We ran r2SCAN on cubic intermetallic Ca3Pb [Pm-3m] and found that its B_0 is 30 GPa. When CsTlWS4 [P21/m] is calculated with r2SCAN+rVV10, the formation energy from the elements is -0.91 eV per atom. We ran r2SCAN on SrRu2GeP [I4mm] and found that its Ru–P nearest-neighbor distance is 2.31 Å, its Ru–Ge nearest-neighbor distance is 2.43 Å and its Sr–Ge nearest-neighbor distance is 3.30 Å. We ran r2SCAN on orthorhombic lanthanum platinum germanide (LaPt2Ge) [Cmcm] and found that its Pt–Ge nearest-neighbor distance is 2.46 Å and its La–Pt nearest-neighbor distance is 3.15 Å.